Computed values

orthorhombic Hf₆MnVN₂ (space group Amm2); HSE06 hybrid DFT; magnetization M 0.63 μB/atom
Co2FeSi (space group Pm-3m); WC; magnetization M 1.28 μB/atom; vs expt.: Co2FeSi (phase not stated): saturation moment per atom 1.49 μB (5 K, SQUID magnetometry)
tetragonal PaCl₄ (001) surface (space group I4₁/amd), 5.6 Å thick; DFT (PBEsol); magnetization M 0.20 μB/atom
monoclinic VSn₂Se₆ (space group C2/m), free-standing 2D crystal, 1L; HSE06+D3(BJ); magnetization M 0.11 μB/atom
tetragonal Rh₄Ni₃Ge (100) surface (space group I4/mmm), 3.8 Å thick; r2SCAN meta-GGA; magnetization M 0.76 μB/atom
monoclinic FeBi₂SnO₆ (010) surface (space group P2₁/c), 9.0 Å thick; HSE06 hybrid DFT; magnetization M 0.40 μB/atom
In2MnHf2S6 (space group C2/m); mBEEF; magnetization M 0.45 μB/atom
V4Co3Ru (space group Im-3m); r2SCAN meta-GGA; magnetization M 0.84 μB/atom